When Al4P3Sb [Amm2] (-3.6% uniaxial strain along [100]) is calculated with B3PW91, the calculated lowest direct bandgap is 1.194 eV. We ran r2SCAN on PbCs2SeSO8 [R3m] (remark: doubtful: two programs disagree under PBEsol) and found that its cell parameter along the c axis is 23.24 angstrom. We ran PBEsol on ordered Mo0.5W1.5Ta [P4/mmm] (remark: without LO-TO splitting) and found that its top zone-centre optical mode is 255 cm^-1. When MoKCs2F6 [Fm-3m] is calculated with Hartree-Fock, the maximum local spin moment is 2.145 Bohr magnetons.